Simulation summary

compound, space group, system, functional, remark, result
AlCaSiN3, "P2_1, No. 4", hole transport, HSE06 with spin–orbit coupling, -, Seebeck coefficient at 900 K (doping 1e+18 per cm³) 775 μV/K; Seebeck coefficient at 900 K (doping 1e+19 per cm³) 576 μV/K; Seebeck coefficient at 900 K (doping 1e+20 per cm³) 379 μV/K; Seebeck coefficient at 900 K (doping 1e+21 per cm³) 188 μV/K
PdCa2BaO5, "Immm, No. 71", negative charge carriers (e⁻), HSE06 with spin–orbit coupling, -, Seebeck coefficient at 900 K (doping 1e+18 per cm³) -665 μV/K; Seebeck coefficient at 900 K (doping 1e+19 per cm³) -470 μV/K; Seebeck coefficient at 900 K (doping 1e+20 per cm³) -278 μV/K; Seebeck coefficient at 900 K (doping 1e+21 per cm³) -93 μV/K
ordered Ba0.75Sr0.25MoO4, "P1, No. 1", negative charge carriers (e⁻), HSE06 with spin–orbit coupling, -, Seebeck coefficient at 900 K (doping 1e+18 per cm³) -789 μV/K; Seebeck coefficient at 900 K (doping 1e+19 per cm³) -591 μV/K; Seebeck coefficient at 900 K (doping 1e+20 per cm³) -393 μV/K; Seebeck coefficient at 900 K (doping 1e+21 per cm³) -202 μV/K
ScRb2Si4O10F, "I4/m, No. 87", hole transport, HSE06 with spin–orbit coupling, -, Seebeck coefficient at 900 K (doping 1e+18 per cm³) 778 μV/K; Seebeck coefficient at 900 K (doping 1e+19 per cm³) 579 μV/K; Seebeck coefficient at 900 K (doping 1e+20 per cm³) 380 μV/K; Seebeck coefficient at 900 K (doping 1e+21 per cm³) 180 μV/K
Cs2NaGaF6, R-3m, electrons, HSE06 with spin–orbit coupling, -, Seebeck coefficient at 900 K (doping 1e+18 per cm³) -542 μV/K; Seebeck coefficient at 900 K (doping 1e+19 per cm³) -345 μV/K; Seebeck coefficient at 900 K (doping 1e+20 per cm³) -161 μV/K
InHgCuTe3, "Cm, No. 8", hole transport, HSE06 with spin–orbit coupling, -, Seebeck coefficient at 900 K (doping 1e+18 per cm³) -69 μV/K; Seebeck coefficient at 900 K (doping 1e+19 per cm³) 327 μV/K; Seebeck coefficient at 900 K (doping 1e+20 per cm³) 209 μV/K; Seebeck coefficient at 900 K (doping 1e+21 per cm³) 83 μV/K
Bi2ScAlO6, P21/c, electrons, HSE06 with spin–orbit coupling, -, Seebeck coefficient at 900 K (doping 1e+18 per cm³) -770 μV/K; Seebeck coefficient at 900 K (doping 1e+19 per cm³) -572 μV/K; Seebeck coefficient at 900 K (doping 1e+20 per cm³) -376 μV/K; Seebeck coefficient at 900 K (doping 1e+21 per cm³) -190 μV/K
monticellite (MgCaSiO4), -, hole transport, HSE06 with spin–orbit coupling, -, Seebeck coefficient at 900 K (doping 1e+18 per cm³) 873 μV/K; Seebeck coefficient at 900 K (doping 1e+19 per cm³) 675 μV/K; Seebeck coefficient at 900 K (doping 1e+20 per cm³) 476 μV/K; Seebeck coefficient at 900 K (doping 1e+21 per cm³) 280 μV/K
Ag2GeS3, "Imm2, No. 44", hole transport, HSE06 with spin–orbit coupling, -, Seebeck coefficient at 900 K (doping 1e+18 per cm³) 223 μV/K; Seebeck coefficient at 900 K (doping 1e+19 per cm³) 470 μV/K; Seebeck coefficient at 900 K (doping 1e+20 per cm³) 281 μV/K; Seebeck coefficient at 900 K (doping 1e+21 per cm³) 94 μV/K
Bi2Sr2Ba, "P-3m1, No. 164", negative charge carriers (e⁻), HSE06 with spin–orbit coupling, -, Seebeck coefficient at 900 K (doping 1e+18 per cm³) -588 μV/K; Seebeck coefficient at 900 K (doping 1e+19 per cm³) -406 μV/K; Seebeck coefficient at 900 K (doping 1e+20 per cm³) -245 μV/K; Seebeck coefficient at 900 K (doping 1e+21 per cm³) -108 μV/K
ScNH3Br3, "P-1, No. 2", hole transport, HSE06 with spin–orbit coupling, -, Seebeck coefficient at 900 K (doping 1e+18 per cm³) 713 μV/K; Seebeck coefficient at 900 K (doping 1e+19 per cm³) 515 μV/K; Seebeck coefficient at 900 K (doping 1e+20 per cm³) 318 μV/K; Seebeck coefficient at 900 K (doping 1e+21 per cm³) 134 μV/K
pyrite-type Bi2Pt, "Pa-3, No. 205", negative charge carriers (e⁻), HSE06 with spin–orbit coupling, -, Seebeck coefficient at 900 K (doping 1e+18 per cm³) 9 μV/K; Seebeck coefficient at 900 K (doping 1e+19 per cm³) 9 μV/K; Seebeck coefficient at 900 K (doping 1e+20 per cm³) 6 μV/K; Seebeck coefficient at 900 K (doping 1e+21 per cm³) -32 μV/K
Au2P3, "C2/m, No. 12", hole transport, HSE06 with spin–orbit coupling, -, Seebeck coefficient at 900 K (doping 1e+18 per cm³) -12 μV/K; Seebeck coefficient at 900 K (doping 1e+19 per cm³) 6 μV/K; Seebeck coefficient at 900 K (doping 1e+20 per cm³) 118 μV/K; Seebeck coefficient at 900 K (doping 1e+21 per cm³) 65 μV/K
Al4CdP4Se, "R3m, No. 160", hole transport, HSE06 with spin–orbit coupling, -, Seebeck coefficient at 900 K (doping 1e+18 per cm³) 635 μV/K; Seebeck coefficient at 900 K (doping 1e+19 per cm³) 438 μV/K; Seebeck coefficient at 900 K (doping 1e+20 per cm³) 254 μV/K; Seebeck coefficient at 900 K (doping 1e+21 per cm³) 132 μV/K
GaTaO4, C2/m, electrons, r²SCAN with spin–orbit coupling, -, Seebeck coefficient at 900 K (doping 1e+18 per cm³) -730 μV/K; Seebeck coefficient at 900 K (doping 1e+19 per cm³) -532 μV/K; Seebeck coefficient at 900 K (doping 1e+20 per cm³) -335 μV/K; Seebeck coefficient at 900 K (doping 1e+21 per cm³) -154 μV/K
InAsTe3, "P2_1/m, No. 11", negative charge carriers (e⁻), HSE06 with spin–orbit coupling, -, Seebeck coefficient at 900 K (doping 1e+18 per cm³) -91 μV/K; Seebeck coefficient at 900 K (doping 1e+19 per cm³) -104 μV/K; Seebeck coefficient at 900 K (doping 1e+20 per cm³) -141 μV/K
cinnabar-type HgSe, P3221, electrons, r²SCAN with spin–orbit coupling, "The undoped crystal's own electrons and holes change the coefficient by 10 μV/K or more up to 10¹⁸ per cm³ at 900 K, and the second set's often at heavier doping and lower temperature too. Those values hang on the gap, and on giving electrons and holes the same relaxation time. r2SCAN usually makes a gap too narrow. HSE06 gives these bands a gap of 1.40 eV", Seebeck coefficient at 900 K (doping 1e+18 per cm³) -524 μV/K; Seebeck coefficient at 900 K (doping 1e+19 per cm³) -351 μV/K; Seebeck coefficient at 900 K (doping 1e+20 per cm³) -167 μV/K
AgCuCdSiSe4, I-4, electrons, r²SCAN with spin–orbit coupling, "The undoped crystal's own electrons and holes change the coefficient by 10 μV/K or more up to 10¹⁸ per cm³ at 900 K, and the second set's often at heavier doping and lower temperature too. Those values hang on the gap, and on giving electrons and holes the same relaxation time. r2SCAN usually makes a gap too narrow. HSE06 gives these bands a gap of 1.32 eV", Seebeck coefficient at 900 K (doping 1e+18 per cm³) -300 μV/K; Seebeck coefficient at 900 K (doping 1e+19 per cm³) -189 μV/K; Seebeck coefficient at 900 K (doping 1e+20 per cm³) -76 μV/K
Cu3TaTe2Se2, Cmm2, holes, HSE06 with spin–orbit coupling, -, Seebeck coefficient at 900 K (doping 1e+18 per cm³) 572 μV/K; Seebeck coefficient at 900 K (doping 1e+19 per cm³) 377 μV/K; Seebeck coefficient at 900 K (doping 1e+20 per cm³) 206 μV/K; Seebeck coefficient at 900 K (doping 1e+21 per cm³) 112 μV/K
HgAg2SiTe4, "I-42m, No. 121", negative charge carriers (e⁻), HSE06 with spin–orbit coupling, -, Seebeck coefficient at 900 K (doping 1e+18 per cm³) -306 μV/K; Seebeck coefficient at 900 K (doping 1e+19 per cm³) -263 μV/K; Seebeck coefficient at 900 K (doping 1e+20 per cm³) -141 μV/K
SiSeS, "P2_1/c, No. 14", negative charge carriers (e⁻), r²SCAN with spin–orbit coupling, -, Seebeck coefficient at 900 K (doping 1e+18 per cm³) -750 μV/K; Seebeck coefficient at 900 K (doping 1e+19 per cm³) -552 μV/K; Seebeck coefficient at 900 K (doping 1e+20 per cm³) -354 μV/K; Seebeck coefficient at 900 K (doping 1e+21 per cm³) -160 μV/K
BaSnTeO6, P-31c, holes, r²SCAN with spin–orbit coupling, "The holes are so heavy that they may hop rather than move in bands, which the calculation assumes", Seebeck coefficient at 900 K (doping 1e+18 per cm³) 872 μV/K; Seebeck coefficient at 900 K (doping 1e+19 per cm³) 673 μV/K; Seebeck coefficient at 900 K (doping 1e+20 per cm³) 475 μV/K; Seebeck coefficient at 900 K (doping 1e+21 per cm³) 276 μV/K
ordered GaAs0.75P0.25, "P-43m, No. 215", negative charge carriers (e⁻), r²SCAN with spin–orbit coupling, -, Seebeck coefficient at 900 K (doping 1e+18 per cm³) -528 μV/K; Seebeck coefficient at 900 K (doping 1e+19 per cm³) -354 μV/K; Seebeck coefficient at 900 K (doping 1e+20 per cm³) -224 μV/K
CsZn2BO3Cl2, "R32, No. 155", hole transport, HSE06 with spin–orbit coupling, -, Seebeck coefficient at 900 K (doping 1e+18 per cm³) 762 μV/K; Seebeck coefficient at 900 K (doping 1e+19 per cm³) 564 μV/K; Seebeck coefficient at 900 K (doping 1e+20 per cm³) 365 μV/K; Seebeck coefficient at 900 K (doping 1e+21 per cm³) 167 μV/K
CsB3H8, "Cmcm, No. 63", negative charge carriers (e⁻), HSE06 with spin–orbit coupling, -, Seebeck coefficient at 900 K (doping 1e+18 per cm³) -782 μV/K; Seebeck coefficient at 900 K (doping 1e+19 per cm³) -584 μV/K; Seebeck coefficient at 900 K (doping 1e+20 per cm³) -388 μV/K; Seebeck coefficient at 900 K (doping 1e+21 per cm³) -202 μV/K
AlTlCl4, "Pnma, No. 62", hole transport, HSE06 with spin–orbit coupling, -, Seebeck coefficient at 900 K (doping 1e+18 per cm³) 751 μV/K; Seebeck coefficient at 900 K (doping 1e+19 per cm³) 552 μV/K; Seebeck coefficient at 900 K (doping 1e+20 per cm³) 354 μV/K; Seebeck coefficient at 900 K (doping 1e+21 per cm³) 158 μV/K
CaBi6O4(PO4)4, P-1, electrons, HSE06 with spin–orbit coupling, -, Seebeck coefficient at 900 K (doping 1e+18 per cm³) -745 μV/K; Seebeck coefficient at 900 K (doping 1e+19 per cm³) -546 μV/K; Seebeck coefficient at 900 K (doping 1e+20 per cm³) -348 μV/K; Seebeck coefficient at 900 K (doping 1e+21 per cm³) -146 μV/K
PbSb2O6, P-31m, electrons, r²SCAN with spin–orbit coupling, -, Seebeck coefficient at 900 K (doping 1e+18 per cm³) -528 μV/K; Seebeck coefficient at 900 K (doping 1e+19 per cm³) -332 μV/K; Seebeck coefficient at 900 K (doping 1e+20 per cm³) -153 μV/K
SnCdF6, "R-3, No. 148", hole transport, r²SCAN with spin–orbit coupling, -, Seebeck coefficient at 900 K (doping 1e+18 per cm³) 897 μV/K; Seebeck coefficient at 900 K (doping 1e+19 per cm³) 699 μV/K; Seebeck coefficient at 900 K (doping 1e+20 per cm³) 500 μV/K; Seebeck coefficient at 900 K (doping 1e+21 per cm³) 301 μV/K
GaInZnTeSe3, "P1, No. 1", negative charge carriers (e⁻), HSE06 with spin–orbit coupling, -, Seebeck coefficient at 900 K (doping 1e+18 per cm³) -432 μV/K; Seebeck coefficient at 900 K (doping 1e+19 per cm³) -245 μV/K; Seebeck coefficient at 900 K (doping 1e+20 per cm³) -119 μV/K
ZnBa2TeO6, "R-3m, No. 166", hole transport, r²SCAN with spin–orbit coupling, -, Seebeck coefficient at 900 K (doping 1e+18 per cm³) 810 μV/K; Seebeck coefficient at 900 K (doping 1e+19 per cm³) 611 μV/K; Seebeck coefficient at 900 K (doping 1e+20 per cm³) 413 μV/K; Seebeck coefficient at 900 K (doping 1e+21 per cm³) 214 μV/K
Cd4OS3, Pmn21, electrons, HSE06 with spin–orbit coupling, -, Seebeck coefficient at 900 K (doping 1e+18 per cm³) -412 μV/K; Seebeck coefficient at 900 K (doping 1e+19 per cm³) -222 μV/K; Seebeck coefficient at 900 K (doping 1e+20 per cm³) -80 μV/K